Computed values

According to DFT (r2SCAN), a free-standing 1.17 nm thick (10-10) film of hexagonal Ru [P6<sub>3</sub>/mmc] (atomic layers: 10, termination: Ru on both faces, cut 0.78 Å above the adjacent layer, top-face adsorbate: ordered Cl, 8.7 at./nm², temperature: 300 K, transport direction: [1-210], projection: atomic spheres) (remark: magnetic here, unlike the bulk, perhaps spuriously; functionals differ widely on its moments; the adsorbed atoms are so close that they probably repel and overlap) has a relative contribution of atomic layer 6 from the top to the ballistic conductance of 8.2 %, a relative contribution of atomic layer 7 from the top to the ballistic conductance of 7.7 %, a relative contribution of atomic layer 8 from the top to the ballistic conductance of 9.2 %, a relative contribution of atomic layer 9 from the top to the ballistic conductance of 11.1 % and a relative contribution of atomic layer 10 from the top to the ballistic conductance of 10.9 %.

According to DFT (r2SCAN), a free-standing 3.07 nm thick (111) film of cubic ScAl<sub>3</sub> [Pm-3m] (13 atomic planes, ordered array of 3.5 O adatoms per nm² on the upper surface, at 300 K, current flow in the [10-1] direction, resolved by projecting onto atom-centered spheres) has a fraction of the ballistic conductance carried by layer 12 from the top (Al/Sc) of 8.4 % and a fraction of the ballistic conductance carried by layer 13 from the top (Al/Sc) of 8.8 %.